DFT results

Ru monomer on Ag(111) by r2SCAN+rVV10 → shortest distance to an Ag atom at the transition state of the lowest-barrier hop 2.62 Å, vertical distance above the clean surface's outermost atom at the saddle of the minimum-barrier hop 1.97 Å, net Bader charge at the saddle point of the lowest-energy hopping path 0.16 e, adatom spin moment magnitude (Hirshfeld) at the lowest-barrier hopping saddle point 2.82 Bohr magnetons